Calculations on Hf at the Σ11 (332)[1-10] symmetric tilt grain boundary in bcc Mo (one solute atom per 0.93 nm²) with DFT (r2SCAN) (remark: this method missed its lab check) yield a segregation energy at the most stable site, relative to a substitutional site in bulk Mo (negative = favorable segregation) of -0.61 eV.